CH2CH* → C2H2* + H*, Al/Cu-terminated θ-CuAl2(101); optB88-vdW//rev-vdW-DF2 (remark: not checked against measurements); ΔE_r (each adsorbed species calculated separately) 0.17 eV